DFT results

H₄MgNa₂ in I4₁/acd, #142 was studied in r2SCAN shifted to the HSE06 gap, where its refractive index in the long-wavelength limit equals 1.73, its high-frequency dielectric constant equals 2.99, its refractive index at a wavelength of 589 nm equals 1.78, its static electronic birefringence equals 0.011, its birefringence (λ = 589 nm) equals 0.013 and its Abbe number equals 21.